Simulation summary

## Pd + Ba system (two neutral atoms in free space), lowest state identified, atoms colliding head-on, vs. initial relative kinetic energy
scalar-relativistic Hartree-Fock results
remark: not checked against measurements
distance of closest approach (at 1000 eV): 0.727 Å
distance of closest approach (at 3000 eV): 0.525 Å

## 3C-SiC:As (F-43m, 0.926% of C sites, [As] = 4.5×10²⁰ cm⁻³), without spin-orbit coupling, periodic arrangement of neutral dopant atoms, undoped bulk r2SCAN cell dimensions
LAK on r2SCAN geometries results
remark: not checked against measurements
Fermi level above the conduction band edge (undoped host with as many electrons in rigid bands): 0.295 eV
density of states at the Fermi level (undoped host with as many electrons in rigid bands): 2.4e+21 per eV per cm³

## a-Al$_{2}$O$_{3}$ with an OH site density of 7.2 sites/nm², reaction O-[C4H12NSi]* + Mo(NMe2)4 → O-Mo(NMe2)3* + [C4H12NSi]NMe2 (Mo(NMe2)4 = tetrakis(dimethylamido)molybdenum) at a full inhibitor layer of bis(dimethylamino)dimethylsilane (bound by SiMe2(NMe2)2 + H* → SiC4H12N* + C2H7N; 1.8 per nm²), less one molecule per cell,, A = 1.11 nm², P = 10 Pa
transition-state theory on rev-vdW-DF2//r2SCAN+rVV10 results
remark: not checked against measurements; from a constrained structure, not a true saddle; its electronic state is in doubt; one patch of a glass that a learned potential made; the slab has a lower form; the true top may be higher; with estimated vibrations
log10 of the rate constant of the reaction from the adsorbed state in s⁻¹ (250 °C): -11.7

## α-aluminum trifluoride (R-3c), chromium replacing aluminum
DD-RSH-CAM results
remark: this method missed its lab check on levels
zero phonon line (hole capture at charge -1): 11.09 eV
relaxation energy (hole capture at charge -1): 2.23 eV
mean phonon energy (hole capture at charge -1): 76 meV
lower bound on the Huang Rhys factor (hole capture at charge -1): 29.3
classical barrier to nonradiative capture (hole capture at charge -1): 8.79 eV
emission peak if radiative (hole capture at charge -1): 8.86 eV

## the aqueous equilibrium [Bi(H2O)8]³⁺ + NH3 ⇌ [Bi(NH3)(H2O)7]³⁺ + H2O
PBE0-D3(BJ)/SMD//B3LYP-D4 with 12 explicit outer waters results
remark: the same calculation in ωB97M-V/SMD missed its lab check; the method's mean absolute error on like measurements is 2.2 log units
log10 of the binding constant at 25 °C: 6.1

## amorphous indium gallium zinc oxide with an atomic ratio of In:Ga:Zn = 3:1:1, Zn atom (neighbours O at 1.89, 1.91 and 1.97 Å; nearest metal In at 2.92 Å; 2.59 Å from the defect) at an O vacancy (charge +2; the missing O was bonded to 1 In and 3 Zn; nearest metals Zn at 2.2 Å, Zn at 2.6 Å, In at 2.7 Å, Zn at 2.7 Å and Zn at 3.3 Å)
r2SCAN ΔSCF results
remark: not checked against measurements; a learned potential made the glass; without the cell's charged background, about 0.2 eV higher per unit of positive charge
core-level Zn 2p binding-energy shift (relative to its element's mean in the defect-free film): 0.99 eV

## Y on Mo's site in free-standing monolayer 2H-MoSe2
dielectric-dependent range-separated hybrid r2SCAN results
remark: such values missed their lab check
transition level above valence band (-1/-2): 2.00 eV
transition level below conduction band (-1/-2): 0.44 eV
transition level relative to the vacuum level (-1/-2): -3.99 eV

## gas-phase dissociation SiF(NMe2)⁺ → Si(NMe2) + F⁺
ωB97M-V//ωB97X-D3(BJ) results
remark: not checked against measurements
dissociation energy at 0 K: 14.88 eV

## 2×1-reconstructed Si(100) with both atoms of each dimer terminated by one H apiece, reaction Hacac → C5H8O2* (in which the surface's Si-Si bond parts; Hacac = acetylacetone (enol)), A = 1.18 nm², P = 10 Pa
transition-state theory on HSE06-D3(BJ)//r2SCAN+rVV10 results
remark: r2SCAN+rVV10 missed its lab check on sticking probabilities; with estimated vibrations
log10 of the rate constant of the reaction from the adsorbed state in s⁻¹ (250 °C): -2.3

## SiO$_{2}$ (amorphous, 4.1 surface OH per nm²), adsorbed product of the step O-H* + O-Hf(C5H5)(NMe2)2* → (O)2Hf(C5H5)(NMe2)* + HNMe2 (earlier: HfCp(NMe2)3 binds at O-H and loses NMe2 as HNMe2), adsorbate coverage of 0.69 per nm²
r2SCAN on r2SCAN+rVV10 geometries results
remark: one small patch, and a learned potential made the glass; the surface is metastable, as it has a lower form; the product may have lower forms
shift of the vacuum level by the adsorbate (relative to the adsorbate-free surface): -0.73 eV

## gas-phase reaction Fe(hfac)3 + H2O → Fe(OH)(hfac)2 + Hhfac, hfac: hexafluoroacetylacetonato
transition-state theory on ωB97M-V//PBE0-D3(BJ) results
remark: not checked against measurements; the saddle lies below the separated products; a ground state's spin is unsure; the barrier from the reactants' complex may be much higher
log10 of the rate per molecule in s⁻¹ under 100 Pa of the co-reactant (200 °C): -5.3
log10 of the rate per molecule in s⁻¹ under 100 Pa of the co-reactant (300 °C): -3.9
log10 of the rate per molecule in s⁻¹ under 100 Pa of the co-reactant (400 °C): -3.0

## Nb (Im-3m), free-standing 1.17 nm thick (110) film, 5 atomic layers
r²SCAN results
relaxed interlayer spacing (layers 1 and 2 from the top): 2.241 Å
relaxed interlayer spacing (layers 2 and 3 from the top): 2.340 Å
relaxed interlayer spacing (layers 3 and 4 from the top): 2.340 Å